r2SCAN+U predicts that Ba2ScNpO6 (Fm-3m) has a number of 5f electrons per neptunium atom in filled states of 3.6, a mean energy of the filled neptunium 5f states measured from the valence band edge of -1.94 eV, a number of 2p electrons per oxygen atom in filled states of 4.9 and a mean energy of the filled oxygen 2p states measured from the valence band edge of -3.15 eV.
r2SCAN meta-GGA predicts that Pt3Sc2Si5 (Cmc2_1) has a theoretical band gap with SOC of 0.00 eV.
r2SCAN+U gives ScVF7 (Cmcm) a K/G of 2.97, a v_l of 6.37 km/s, a shear wave velocity of 3.07 km/s, a mean sound speed of 3.45 km/s, a θ_Debye of 440 K and a minimum lattice thermal conductivity of 1.3 W/m·K.
r2SCAN meta-GGA gives IrSbTa6 (Pm-3) a number of 5d electrons per tantalum atom in filled states of 4.1, a band center ε_5d − E_F of occupied Ta states of -2.50 eV, a number of 5d electrons per iridium atom in filled states of 7.7, a band center ε_5d − E_F of occupied Ir states of -3.60 eV, a number of 5s electrons per antimony atom in filled states of 1.4 and a band center ε_5s − E_F of occupied Sb states of -11.38 eV.